Simulation summary

r2SCAN meta-GGA run on a Si dangling bond (backed by three O) with added H near the interface of SiO2 on Si0.75Ge0.25(110) strained to Si, 4.3 Å into the amorphous SiO2 from interface 2 (remark: one site in one model; a lower structure may be missing; the same calculation in HSE06 missed its lab check) finished: binding energy (positive if bound) relative to interstitial H 5.2 Å into the amorphous SiO2 (Fermi level at the VBM of Si0.75Ge0.25) = 2.83 eV, binding energy (positive if bound) relative to interstitial H 5.2 Å into the amorphous SiO2 (Fermi level at mid-gap of Si0.75Ge0.25) = 3.38 eV, binding energy (positive if bound) relative to interstitial H 5.2 Å into the amorphous SiO2 (Fermi level at the CBM of Si0.75Ge0.25) = 3.67 eV